Computed values

With HSE06 on r²SCAN geometries, we obtain for an O atom (bonded to 2 Ga and 1 Zn; 3.68 Å from the defect) at an O vacancy (charge 0; the missing O was bonded to 1 In and 2 Zn; nearest metals Zn at 1.4 Å, In at 1.7 Å, Zn at 1.8 Å, In at 3.2 Å and Zn at 3.5 Å) in a-InGaZnO4 cooled at a rate of 270 × 10¹² K/s (remark: such values missed their lab check; a learned potential made the glass; the structure isn't a minimum in HSE06) a ¹⁷O QCC (C_Q) of 4.97 MHz.